DFT results

formula, system, method, remark, transition-state energy relative to the adsorbed state [eV], "E_a,rev (from adsorbed products) [eV]"
"alpha-cristobalite SiO₂ (101) surface, single silanol coverage 4.9 /nm²", "reaction O-H* + Cr(acac)3 → O-Cr(acac)2* + Hacac (first ligand exchange), lateral cell area of 1.63 nm²", r2SCAN+rVV10, this method missed its lab check on barriers; the saddle may be that of another motion, 1.31, 1.11